Computed values

formula; symmetry; theory; remark; electron effective mass [m_e]
Hf2ZrSSe5; Cm; r2SCAN+D3(BJ); doubtful; 0.53
CN4Rb4Si; C2/m; r2SCAN meta-GGA; -; 0.62
AuCl3Rb4; Pm-3m; r2SCAN meta-GGA; -; 0.67
FrK2I2Br; Cm; r2SCAN meta-GGA; -; 0.36
Mg2PbGePAs3; P1; TASK; doubtful; 0.41
KAgH2F4; I422; DFT (PBEsol); -; 0.54
CdCl8HgPdRb2; Cm; DFT (PBEsol); doubtful; 2.45
BGa2P3; P3m1; DFT (PBEsol); -; 0.38
AgAl2LiS4; I-42m; vdW-DF2; -; 0.29
Br6Cu2Ti; R-3; DFT (PBEsol); doubtful; 1.93
N4S5; P21; rVV10; doubtful; 1.46
GePdTi; F-43m; TASK; -; 1.17